DFT results

We ran GW (G₀W₀@HSE06) on CuCdHgGaTe4 (I-4) and found that its calculated minimum vertical band gap is 1.083 eV. We ran HSE06+D3(BJ) on Sc₆SiC₂I₆ (C2/m) and found that its calculated minimum vertical band gap is 1.137 eV. When RbBaCl3 (P4/mbm) is calculated with HSE06, the calculated minimum vertical band gap is 5.894 eV. We ran rev-vdW-DF2 on C₅H₃Cl₂HgI₂Bi (C2/c) and found that its calculated minimum vertical band gap is 1.677 eV. We ran HSE06 on Cs₃TlF₆ (I4/mmm) and found that its calculated minimum vertical band gap is 5.891 eV and its median optical excitation energy is 14.83 eV. When Ag₂HgSiSe₄ (Pmn2₁) is calculated with r²SCANh, the calculated minimum vertical band gap is 0.978 eV and the median optical excitation energy is 5.175 eV. We ran LDA on TiZr2S5Se (Cm) and found that its calculated minimum vertical band gap is 0.460 eV. We ran HSE06+D3(BJ) on C₈H₁₂O₄ (P1̄) and found that its calculated minimum vertical band gap is 5.139 eV. When Cd2InBiO6 (R3) is calculated with SCAN, the calculated minimum vertical band gap is 0.466 eV. When AsNO2F6 (C2/m) (at 1 GPa) is calculated with HSE06+D3, the calculated minimum vertical band gap is 6.099 eV. We ran HSEsol on C9H11NO3 (P1) and found that its calculated minimum vertical band gap is 4.666 eV. When C7H8N4Te (P21) (-1% biaxial strain in the (010) plane) is calculated with LAK, the calculated minimum vertical band gap is 1.883 eV. We ran B1WC on ZnCs₂CdF₆ (P4/mmm) (P = 3 GPa) and found that its calculated minimum vertical band gap is 6.186 eV. We ran HSE06@PBE on K2MgH4 (I4/mmm) and found that its calculated minimum vertical band gap is 4.967 eV. We ran r2SCAN on Zn3HgS4 (Pmm2) and found that its calculated minimum vertical band gap is 1.588 eV. When rock-salt ZnO (Fm-3m) is calculated with HSE06, the calculated minimum vertical band gap is 3.913 eV. Experiment gives ZnO (P63mc) a band gap of 3.2 eV (300 K). When Ga₂AlPAs₂ (Imm2) (-1% (010) biaxial strain) is calculated with GW (G₀W₀@PBEsol), the calculated minimum vertical band gap is 1.986 eV. We ran SCAN0 on KMgBiF₆ (P312) (P = 3 GPa) and found that its calculated minimum vertical band gap is 6.855 eV. We ran HSE06 on Cs₂H₂Te (C2/c) ((010) plane strained biaxially by +2%, remaining dimensions unchanged) and found that its calculated minimum vertical band gap is 3.613 eV, its E_strained − E_unstrained is 2.012 meV atom⁻¹ and its mean biaxial stress (tension positive) is 0.429 GPa. We ran LDA on 2H-WTe2 (P63/mmc) and found that its calculated minimum vertical band gap is 0.952 eV. When B4AlP3As2 (Imm2) is calculated with HSE06, the calculated minimum vertical band gap is 1.677 eV. We ran r²SCAN-L on Na₂PdI₆ (R3̄) and found that its calculated minimum vertical band gap is 0.794 eV. We ran PBEsol0 on Ba₃SSe₂ (P3̄m1) (+1% (112̄0) biaxial strain) and found that its calculated minimum vertical band gap is 3.660 eV. We ran r²SCAN+D4 on C₄H₁₀N₂O₂ (Pnma) (+0.8% (100) biaxial strain) and found that its calculated minimum vertical band gap is 4.821 eV. We ran GW (G₀W₀@PBE) on SnSSe (P6₃mc) and found that its calculated minimum vertical band gap is 1.675 eV. We ran HSE06 on NaZrPO₅ (C2/c) and found that its calculated minimum vertical band gap is 5.913 eV. When BeCN2 (I-42d) (+1.5% biaxial strain in the (001) plane) is calculated with mBEEF, the calculated minimum vertical band gap is 5.313 eV. We ran HSE06+D3 on WCl₃Br (C2/m) (P = 1.5 GPa) and found that its calculated minimum vertical band gap is 1.315 eV. We ran HSE06 on LiAgScAlS4 (I-4) and found that its calculated minimum vertical band gap is 3.717 eV, its isotropic shear modulus μ (Hill approximation) is 16.18 GPa, its modulus of elasticity (Hill average) is 43.79 GPa, its elastic constant C11 is 63.70 GPa, its elastic constant C12 is 43.03 GPa and its elastic constant C13 is 42.73 GPa. When W₃CrO₁₂ (Cm) is calculated with HSE06, the calculated minimum vertical band gap is 2.296 eV. When In2CN2O2 (P63/mmc) is calculated with r2SCAN, the calculated minimum vertical band gap is 2.574 eV. We ran HSE06 on Al3PAsSb (P3m1) and found that its calculated minimum vertical band gap is 1.269 eV.